DFT results

DFT (r2SCAN) gives B_Ga in α-Ga2O3 [R-3c, no. 167] (q = +4, B displaced from the lattice site after relaxation) (remark: rough, as an atom is too loosely held to be harmonic) an on-site force constant of B (softest direction) of 17.0 eV/Å², an on-site force constant of B (intermediate direction) of 32.1 eV/Å² and an on-site force constant of B (stiffest direction) of 42.3 eV/Å².